ordered Mo0.5W0.5Se2 (P-6m2, No. 187), point defect Bi_Se (next to 3 Mo), 1 out of 16 by PBE+D3(BJ) -> substitution energy E_sub 2.10 eV
Ga6N5P (P3m1, No. 156), point defect O_N (site 2 of 5), 1 out of 15 by vdW-DF-C09 (remark: doubtful: it includes the strain energy of another functional's geometry) -> substitution energy E_sub -0.53 eV